{"formula": "bare NiSi(010), in the setting Pnma, whose b is the shortest axis", "case": "O atom (bonded to H and C, and to Si of the surface) of intact adsorbed tBuOH, coverage 0.89 per nm²", "xc": "r²SCAN ΔSCF on r²SCAN+rVV10 geometries", "remark": "its lab check passed, but had no case like this; the thin slab distorts; the surface is metastable, as it has a lower form", "O 1s core-level binding energy relative to E_F (calibrated against one experimental peak) [eV]": 533.67}
{"formula": "HfO₂/SiO₂ on s-Si₀.₅Ge₀.₅(001) (pseudomorphic to Si)", "case": "mean line of the regular O atoms inside the amorphous SiO2 on the channel's lower face in a stack", "xc": "HSE06 ΔSCF", "remark": "one small model of the interface; the alloy is an ordered stand-in; includes this model's interface dipole", "O 1s BE referenced to the Si₀.₅Ge₀.₅ VBM (calibrated to a single experimental peak) [eV]": 532.51}
{"formula": "hydroxylated (1̄11) face of monoclinic-phase HfO₂ bearing 2.3 terminal and 2.3 bridging OH groups per square nanometer", "case": "O atom (bonded to C, and to Hf of the surface; one of 2 alike) of intact adsorbed Cr(CO)6, θ = 0.76 nm⁻²", "xc": "PBEsol ΔSCF on r²SCAN+rVV10 geometries", "remark": "its lab check passed, but had no case like this; a bond of the surface opens", "E_B(O 1s) (adsorbate-free surface E_vac = 0, calibrated to one experimental line) [eV]": 538.14, "O 1s binding energy shift relative to the substrate peak [eV]": 2.80}
{"formula": "SiO₂(101) (α-cristobalite, single SiOH: 4.9 nm⁻²)", "case": "surface O atom (bonded to H and Si, and to Sr of the adsorbate; 0.4 Å below the adsorbate-free surface's top heavy atom) beside intact adsorbed SrCp2, θ = 0.61 nm⁻²", "xc": "PBEsol ΔSCF on r²SCAN+rVV10 geometries", "remark": "its lab check passed, but had no case like this", "E_B(O 1s) (adsorbate-free surface E_vac = 0, calibrated to one experimental line) [eV]": 537.70, "O 1s binding energy shift relative to the substrate peak [eV]": -0.24}
{"formula": "bare anatase TiO2(101)", "case": "surface O atom (bonded to 2 Ti, and to Al of the adsorbate; 0.1 Å above the adsorbate-free surface's top heavy atom) beside intact adsorbed AlMe3, coverage 0.86 per nm²", "xc": "HSE06 ΔSCF on r²SCAN+rVV10 geometries", "remark": "its lab check passed, but had no case like this", "E_B(O 1s) (adsorbate-free surface E_vac = 0, calibrated to one experimental line) [eV]": 535.92, "O 1s binding energy shift relative to the substrate peak [eV]": 0.28}
{"formula": "hydroxylated rutile SnO2(110), with 4.7 terminal OH and 4.7 bridging OH per nm²", "case": "O atom (in C2H3O2; bonded to C; accepting an H bond from O) of the adsorbed product of the step OH* + AcOH → OAc* + H2O, coverage 0.78 per nm²", "xc": "HSE06 ΔSCF on r²SCAN+rVV10 geometries", "remark": "its lab check passed, but had no case like this; the product may have lower forms", "E_B(O 1s) (adsorbate-free surface E_vac = 0, calibrated to one experimental line) [eV]": 537.04, "O 1s binding energy shift relative to the substrate peak [eV]": 1.01}
{"formula": "(111) face of TiN with a full O adlayer, one-third H-capped, occupying the positions of the missing next N layer", "case": "surface O atom (bonded to 3 Ti, and to Ti of the adsorbate; level with the adsorbate-free surface's top heavy atom; one of 3 alike) beside the adsorbed product of the step O-H* + TiCl4 → O-TiCl3* + HCl, θ = 1.08 nm⁻²", "xc": "RPBE ΔSCF on r²SCAN+rVV10 geometries", "remark": "its lab check passed, but had no case like this; an idealized termination; the product may have lower forms", "O 1s core-level binding energy relative to E_F (calibrated against one experimental peak) [eV]": 530.45}
{"formula": "hydroxylated monoclinic ZrO₂ (1̄11) facet with 4.5 μ-OH groups per nm²", "case": "O atom (bonded to C, and to Zr of the surface; one of 2 alike) of intact adsorbed CO2, θ = 0.75 nm⁻²", "xc": "HSE06 ΔSCF on r²SCAN+rVV10 geometries", "remark": "its lab check passed, but had no case like this; a bond of the surface opens", "E_B(O 1s) (adsorbate-free surface E_vac = 0, calibrated to one experimental line) [eV]": 536.57, "O 1s binding energy shift relative to the substrate peak [eV]": 1.94}
{"formula": "hydroxylated α-Al₂O₃ (0001) facet with bridge-bonded OH at a surface concentration of 15.3/nm²", "case": "surface O atom (bonded to 2 Al, and to Al of the adsorbate; accepting an H bond from O; level with the adsorbate-free surface's top heavy atom) beside the adsorbed product of the step O-AlMe2* + O → O-AlMe(CH2)* + OH (earlier: AlMe3 monomer binds at O-H and loses Me as CH4), θ = 0.73 nm⁻²", "xc": "PBEsol ΔSCF on r²SCAN+rVV10 geometries", "remark": "its lab check passed, but had no case like this; the product may have lower forms", "E_B(O 1s) (adsorbate-free surface E_vac = 0, calibrated to one experimental line) [eV]": 534.20, "O 1s binding energy shift relative to the substrate peak [eV]": -0.15}
{"formula": "MIM structure with a monoclinic HfO₂(010) dielectric and TiN(001) electrodes", "case": "O atom (bonded to 3 Hf at 2.02 to 2.13 Å; 2.7 Å from the defect's centre; 4.5 Å into the monoclinic HfO2(010) from the electrode's outer plane) at interstitial C (2.1 Å into the monoclinic HfO2(010) from the electrode's outer plane) in a stack", "xc": "r²SCAN ΔSCF", "remark": "atoms' shifts narrowly missed their lab check; one small model of the interface; the stack has a lower, rebuilt form; includes a wider rearrangement of the stack; atoms move off their sites; the oxide's binding energies are probably too high", "Fermi-level-referenced O 1s binding energy (calibrated with one measured line) [eV]": 530.59}
{"formula": "Si0.5Ge0.5(100), with OH on each dimer's Si and H on its Ge, on alternate sides of the row", "case": "surface O atom (bonded to H, and to Al of the adsorbate; accepting an H bond from O; 1.0 Å above the adsorbate-free surface's top heavy atom) beside reacted AlMe2(OiPr) (turned into C5H14AlO2 (with OH from the slab, on Si)), coverage 0.82 per nm²", "xc": "r²SCAN ΔSCF on r²SCAN+rVV10 geometries", "remark": "its lab check passed, but had no case like this; one random arrangement of the alloy; other products may be lower", "E_B(O 1s) (adsorbate-free surface E_vac = 0, calibrated to one experimental line) [eV]": 535.65}
{"formula": "amorphous InGaZnO₄ with 6.9 OH groups/nm²", "case": "O atom (in C5H14NOSn; bonded to H and Sn; donating an H bond to O) of the adsorbed product of the step O-Sn(iPr)(NMe2)2* + H2O → O-Sn(iPr)(NMe2)(OH)* + HNMe2 (earlier: Sn(iPr)(NMe2)3 binds at O-H and loses NMe2 as HNMe2), θ = 0.86 nm⁻²", "xc": "PBEsol ΔSCF on r²SCAN+rVV10 geometries", "remark": "its lab check passed, but had no case like this; one small patch, and a learned potential made the glass; the surface is metastable, as it has a lower form; the product may have lower forms", "E_B(O 1s) (adsorbate-free surface E_vac = 0, calibrated to one experimental line) [eV]": 535.52, "O 1s binding energy shift relative to the substrate peak [eV]": 0.87}
{"formula": "clean Rh(111)", "case": "O atom (in CO; bonded to C) of the adsorbed product of the step Ni(CO)4 → Ni(CO)3* + CO*, θ = 1.01 nm⁻²", "xc": "r²SCAN ΔSCF on r²SCAN+rVV10 geometries", "remark": "its lab check passed, but had no case like this; the product may have lower forms", "O 1s core-level binding energy relative to E_F (calibrated against one experimental peak) [eV]": 530.31}
{"formula": "Si(110) slab with every first-layer Si singly terminated by H", "case": "O atom (bonded to Ru, and to Si of the surface; one of 2 alike) of intact adsorbed RuO4, θ = 0.80 nm⁻²", "xc": "r²SCAN ΔSCF on r²SCAN+rVV10 geometries", "remark": "its lab check passed, but had no case like this; at best metastable, as a reacted form is lower; a bond of the surface opens; less sure, as electrons probably drifted into a level that the hole pulls down", "E_B(O 1s) (adsorbate-free surface E_vac = 0, calibrated to one experimental line) [eV]": 535.80}
{"formula": "a-ZrO₂ between two TiN(001) contacts (5.2 extra O/nm²)", "case": "added O atom (bonded to 5 Ti at 2.00 to 2.31 Å; in the electrode's outer plane) at O on N's site (in the electrode's outer plane) in a stack", "xc": "r²SCAN ΔSCF", "remark": "atoms' shifts narrowly missed their lab check; one small model of the interface; the oxide's binding energies are probably too high", "Fermi-level-referenced O 1s binding energy (calibrated with one measured line) [eV]": 530.44}
{"formula": "OH-covered β-Ga₂O₃(010) (terminal hydroxyl density 5.8 nm⁻², bridging hydroxyl density 5.8 nm⁻²)", "case": "surface O atom (bonded to 2 H and Ga; donating an H bond to Cl; 0.2 Å below the adsorbate-free surface's top heavy atom) beside reacted HCl (split into Cl (on Ga) and H (on O)), θ = 0.73 nm⁻²", "xc": "PBEsol ΔSCF on r²SCAN+rVV10 geometries", "remark": "its lab check passed, but had no case like this; other products may be lower", "E_B(O 1s) (adsorbate-free surface E_vac = 0, calibrated to one experimental line) [eV]": 539.22, "O 1s binding energy shift relative to the substrate peak [eV]": 3.45}